{"compound": "wurtzite CoO(0001) with 5.7 bridging OH per nm² (a model of cobalt's native oxide)", "system": "reaction C3H9Si* + H2O → C3H10OSi + H* at a full inhibitor layer of (dimethylamino)trimethylsilane (bound by SiMe3(NMe2) + H* → SiC3H9* + C2H7N; 2.8 per nm²), 1.40 nm² cell, gas at 10 Pa", "method": "transition-state theory on r2SCAN+rVV10", "remark": "this method missed its lab check on layers' densities and losses; a higher saddle may lie on the way; a lower path may exist; includes a rearrangement of the surface; the saddle covers only part of the step; with estimated vibrations", "log10 of the prefactor of the reaction from the adsorbed state in s⁻¹ at 250 °C": 12.8, "base-10 logarithm of the unimolecular rate constant from the adsorbed state in s⁻¹ at 250 °C": -0.7}
{"compound": "amorphous MoO3 with 4.1 OH per nm² (a model of molybdenum's native oxide)", "system": "reaction Hf(NMe2)4 → Hf(NMe2)3* + NMe2* (Hf(NMe2)4 = tetrakis(dimethylamido)hafnium) at a full inhibitor layer of 3-hexyne (bound by hexyne + H* → C6H11*; 2.7 per nm²), less one molecule per cell,, 1.46 nm² cell, gas at 10 Pa", "method": "transition-state theory on r2SCAN+rVV10", "remark": "not checked against measurements; a surface atom is drawn up, over an unknown barrier; from a constrained structure, not a true saddle; one patch of a glass that a learned potential made; with estimated vibrations", "log10 of the prefactor of the reaction from the adsorbed state in s⁻¹ at 250 °C": 9.9, "base-10 logarithm of the unimolecular rate constant from the adsorbed state in s⁻¹ at 250 °C": 9.6}
{"compound": "clean (110) facet of W", "system": "reaction Mo(cht)(CO)3 → Mo(cht)(CO)2* + CO* (Mo(cht)(CO)3 = tricarbonyl(cycloheptatriene)molybdenum) at a full inhibitor layer of butylphosphonic acid (bound by BuPO3H2 → PC4H10O3* + ½ H2; 5.4 per nm²), 1.48 nm² slab cell, gas phase at 10 Pa", "method": "transition-state theory on r2SCAN+rVV10", "remark": "not checked against measurements; a structure isn't fully relaxed; from a constrained structure, not a true saddle; with estimated vibrations", "log10 of the prefactor of the reaction from the adsorbed state in s⁻¹ at 250 °C": 9.7, "base-10 logarithm of the unimolecular rate constant from the adsorbed state in s⁻¹ at 250 °C": -71.7}
{"compound": "clean (0001) facet of Ru", "system": "reaction Ru(tmm)(CO)3 → Ru(tmm)(CO)2* + CO* (Ru(tmm)(CO)3 = tricarbonyl(trimethylenemethane)ruthenium) at a full inhibitor layer of 1-hexene (bound by BuCHCH2 → C6H11* + ½ H2; 4.4 per nm²), less one molecule per cell,, 1.57 nm² slab cell, gas phase at 10 Pa", "method": "transition-state theory on r2SCAN+rVV10", "remark": "not checked against measurements; from a constrained structure, not a true saddle; other bonds change too; the inhibitors move aside, over an unknown barrier; the top may be a constrained point on the way into the layer; the top may be too high; with estimated vibrations", "log10 of the prefactor of the reaction from the adsorbed state in s⁻¹ at 250 °C": 12.8, "base-10 logarithm of the unimolecular rate constant from the adsorbed state in s⁻¹ at 250 °C": -0.8}
{"compound": "amorphous HfO2 surface with an OH density of 6.7 nm⁻²", "system": "reaction HfCl4 → HfCl3* + Cl* at a full inhibitor layer of methanethiol (bound by MeSH + OH* → CH3S* + H2O; 3.3 per nm²), less one molecule per cell,, 1.19 nm² slab cell, gas phase at 10 Pa", "method": "transition-state theory on r2SCAN+rVV10", "remark": "not checked against measurements; one patch of a glass that a learned potential made; with estimated vibrations", "log10 of the prefactor of the reaction from the adsorbed state in s⁻¹ at 250 °C": 12.3, "base-10 logarithm of the unimolecular rate constant from the adsorbed state in s⁻¹ at 250 °C": 5.0}
{"compound": "clean (111) facet of Cu", "system": "reaction AlEt3 → AlEt2* + Et* (AlEt3 = triethylaluminium) at a full inhibitor layer of aniline (bound by aniline → C6H6N* + ½ H2; 5.4 per nm²), 1.48 nm² slab cell, gas phase at 10 Pa", "method": "transition-state theory on r2SCAN+rVV10", "remark": "not checked against measurements; a structure isn't fully relaxed; a surface atom is drawn up, over an unknown barrier; an inhibitor lifts off the surface, over an unknown barrier; from a constrained structure, not a true saddle; includes a rearrangement of the surface; the inhibitors move aside, over an unknown barrier; with estimated vibrations", "log10 of the prefactor of the reaction from the adsorbed state in s⁻¹ at 250 °C": 11.7, "base-10 logarithm of the unimolecular rate constant from the adsorbed state in s⁻¹ at 250 °C": -30.9}
{"compound": "clean TiN(100)", "system": "reaction Mo(CO)6 → Mo(CO)5* + CO* at a full inhibitor layer of benzotriazole (bound by benzotriazole → C6H4N3* + ½ H2; 5.0 per nm²), 1.78 nm² slab cell, gas phase at 10 Pa", "method": "transition-state theory on r2SCAN+rVV10", "remark": "not checked against measurements; from a constrained structure, not a true saddle; with estimated vibrations", "log10 of the prefactor of the reaction from the adsorbed state in s⁻¹ at 250 °C": 10.6, "base-10 logarithm of the unimolecular rate constant from the adsorbed state in s⁻¹ at 250 °C": -60.0}
{"compound": "clean (110) facet of Mo", "system": "reaction Mo(CO)6 → Mo(CO)5* + CO* at a full inhibitor layer of hexafluoroacetylacetone (enol) (bound by Hhfac → C5HO2F6* + ½ H2; 2.6 per nm²), 1.54 nm² slab cell, gas phase at 10 Pa", "method": "transition-state theory on r2SCAN+rVV10", "remark": "not checked against measurements; from a constrained structure, not a true saddle; the inhibitors move aside, over an unknown barrier; the top may be a constrained point on the way into the layer; the top may be too high; with estimated vibrations", "log10 of the prefactor of the reaction from the adsorbed state in s⁻¹ at 250 °C": 9.4}
{"compound": "amorphous Si3N4 with 4.3 NH2 and 4.3 NH per nm², carrying the product of CoCp(CO)2 → Co(C5H5)(CO)* + CO", "system": "reaction Co(C5H5)(CO)* + H2 → CoH(C5H5)(CO)* + H* (with that H on an atom that held the fragment), 1.16 nm² slab cell, gas phase at 10 Pa", "method": "transition-state theory on r2SCAN+rVV10", "remark": "not checked against measurements; a spin crossing wasn't calculated; from a constrained structure, not a true saddle; its edge-sharing tetrahedra may be unusually reactive; its electronic state is in doubt; one patch of a glass that a learned potential made; the precursor's own reaction is doubtful; the slab has a lower form; with estimated vibrations", "log10 of the prefactor of the reaction from the adsorbed state in s⁻¹ at 250 °C": 12.5, "base-10 logarithm of the unimolecular rate constant from the adsorbed state in s⁻¹ at 250 °C": 8.6}
{"compound": "amorphous SiO2 with 4.1 OH per nm²", "system": "reaction O-H* + CoCp(CO)2 → O-Co(CO)2* + CpH (CoCp(CO)2 = dicarbonyl(cyclopentadienyl)cobalt) at a full inhibitor layer of bis(dimethylamino)dimethylsilane (bound by SiMe2(NMe2)2 + H* → SiC4H12N* + C2H7N; 2.1 per nm²), less one molecule per cell,, 1.45 nm² cell, gas at 10 Pa", "method": "transition-state theory on r2SCAN+rVV10", "remark": "not checked against measurements; one patch of a glass that a learned potential made; the reference layer relaxed to a lower form; the slab has a lower form; with estimated vibrations", "log10 of the prefactor of the reaction from the adsorbed state in s⁻¹ at 250 °C": 12.8, "base-10 logarithm of the unimolecular rate constant from the adsorbed state in s⁻¹ at 250 °C": -7.0}
{"compound": "amorphous Al2O3 with 7.2 OH per nm², carrying the product of Ru(chd)(CO)3 → Ru(chd)(CO)2* + CO", "system": "reaction Ru(chd)(CO)2* + H2 → RuH(CO)2(chd·H)* (and then RuC8H10O2 leaves to the gas), 1.11 nm² cell, gas at 10 Pa", "method": "transition-state theory on r2SCAN+rVV10", "remark": "not checked against measurements; one patch of a glass that a learned potential made; the saddle covers only part of the step; the saddle may be that of another motion; the slab has a lower form; with estimated vibrations", "log10 of the prefactor of the reaction from the adsorbed state in s⁻¹ at 250 °C": 12.1, "base-10 logarithm of the unimolecular rate constant from the adsorbed state in s⁻¹ at 250 °C": 4.6}
{"compound": "model Ru native oxide: disordered RuO2 overlayer on Ru(0001), 3.8 OH per nm²", "system": "reaction O-[C3H9Si]* + Ru(EtCp)2 → O-Ru(EtCp)* + [C3H9Si]EtCp (Ru(EtCp)2 = bis(ethylcyclopentadienyl)ruthenium) at a full inhibitor layer of (dimethylamino)trimethylsilane (bound by SiMe3(NMe2) + H* → SiC3H9* + C2H7N; 2.5 per nm²), less one molecule per cell,, 1.57 nm² slab cell, gas phase at 10 Pa", "method": "transition-state theory on r2SCAN+rVV10", "remark": "not checked against measurements; a structure isn't fully relaxed; from a constrained structure, not a true saddle; one patch of a glass that a learned potential made; other bonds change too; with estimated vibrations", "log10 of the prefactor of the reaction from the adsorbed state in s⁻¹ at 250 °C": 13.5, "base-10 logarithm of the unimolecular rate constant from the adsorbed state in s⁻¹ at 250 °C": -21.9}